First-principles data

Task: estimate the HSE03 result for the CoPtZn2(1 1 0) surface (Fm-3m) (thickness t = 8.3 Å) (remark: doubtful).
Answer: spin polarization near the Fermi level -6.50 %

Task: estimate the DFT-PBEsol result for a neutral La-site vacancy in La2Mn3ZnGe4 (P-4m2) (30-site supercell).
Answer: mean radial displacement of the defect's first coordination shell (positive outward) -0.016 Å and maximum host-atom displacement 0.045 Å

Q: What does DFT-PBEsol give for the TiPt2Ga(10-10) surface (P63/mmc) (thickness t = 10.9 Å)?
A: The DOS near EF (about ±0.2 eV) is 0.596 states/eV per atom.

Task: estimate the DFT-HSE06 result for cobalt(II) pyrophosphate (Co2P2O7) (P21/c) (remark: not the ground state).
Answer: net magnetic moment μ 0.5 μ_B/atom

Q: What does revM11 give for Ga4BAs3Sb2 (Cm)?
A: The calculated largest Eg near the Fermi energy is 4.908 eV and the calculated occupied-unoccupied gap is 4.908 eV.

Task: estimate the M08-SO result for Cs3PS3 (R3m).
Answer: calculated band gap 4.8 eV

Task: estimate the HISS result for the Y5Bi4Se(1 0 0) surface (I4/m) (thickness t = 9.7 Å).
Answer: calculated band gap 0.0 eV

Q: What does r2SCAN+rVV10+SOC give for a Cd-for-In substitution in Rh2PtIn (I4/mmm) (1/8 substitution) (remark: doubtful: it includes the strain energy of another functional's geometry)?
A: The substitution energy E_sub is 0.8 eV.

Q: What does SevenNet-l3i5 (machine-learned potential) give for a neutral Te-site vacancy (site 2 of 2) in Y8As3Te4Se (R-3m) (32-atom simulation cell, with respect to the elemental phases)?
A: The ΔEf is 3.5 eV.

Q: What does HISS give for Bi2Te3 (R3m)?
A: The conduction-band effective mass is 0.12 mₑ.
In the lab, Bi2Te3 (tetradymite, R-3m) shows an electron mass of 0.58 m_e (density-of-states).

Task: estimate the DFT-PBEsol result for a neutral Ge-site vacancy in Zr4Co7Ge6 (Im-3m) (34-atom simulation cell, with respect to the elemental phases).
Answer: ΔEf 3.2 eV

Q: What does r2SCAN+D3(BJ)-ATM give for a neutral N interstitial in Pd9Au2Ag (P4/mmm) (24-atom cell)?
A: The DOS near EF (about ±0.4 eV) is 0.972 states/eV per atom.

Task: estimate the DFT-PBEsol result for a Pt-for-Rh substitution (11-fold site) in ScRh6P4 (P-6) (1/18 substitution).
Answer: DOS near EF (about ±0.4 eV) 0.451 states/eV per atom

Task: estimate the r2SCAN+SOC result for the ScHf2Si2(1 0 0) surface (P4/mbm) (thickness t = 10.5 Å).
Answer: DOS near EF (about ±0.2 eV) 0.922 states/eV per atom

Task: estimate the DFT-r2SCAN result for V3Ru (Cmcm).
Answer: DOS near EF (about ±0.4 eV) 0.656 states/eV per atom

Task: estimate the HSEsol result for PdNiIn3 (P-3m1).
Answer: calculated band gap 0.0 eV

Q: What does PET-MAD-S 1.6 (machine-learned potential) give for In5N2As2Sb (Cm) (remark: without LO-TO splitting)?
A: The highest optical phonon frequency at Γ is 497 cm⁻¹.

Task: estimate the DFT-PBEsol result for a S-for-O substitution (next to 2 Ge and 1 Si) in ordered Ge0.5Si0.5O2 (Cmmm) (1/32 substitution).
Answer: substitution energy E_sub 6.0 eV

Task: estimate the DFT-r2SCAN result for a neutral Ta vacancy (site 5 of 7) in Ta7NbN4 (P3m1) (48-atom cell).
Answer: DOS near EF (about ±0.4 eV) 0.415 states/eV per atom

Q: What does DFT (LDA) give for the (100) surface of WRh3 (Pmmn) (10.8 Å film)?
A: The DOS near EF (about ±0.2 eV) is 1.073 states/eV per atom.

Q: What does vdW-DF-cx give for ordered Cd0.5Zn0.5S (I-42d)?
A: The second-order elastic constant C44 is 33.34 GPa, the Poisson's ratio νH in the Hill approximation is 0.346, the isotropic aggregate VP is 4.644 km s⁻¹, the S-wave velocity of the polycrystalline material is 2.256 km s⁻¹ and the Debye temperature from elastic constants is 267.2 K.

Q: What does DFT-PBEsol give for Ti substituting for Sb in Cu3SbSe4 (I-42m) (1 in 4)?
A: The substitution energy E_sub is -2.1 eV.

Task: estimate the r2SCAN+SOC result for the Mg3PtAu2(1 0 1) surface (P4/mmm) (thickness t = 12.1 Å) (remark: doubtful).
Answer: DOS near EF (about ±0.2 eV) 0.321 states/eV per atom

Task: estimate the DFT-PBEsol result for the CaMgAu2(11-20) surface (R-3m) (thickness t = 9.3 Å).
Answer: work function 3.7 eV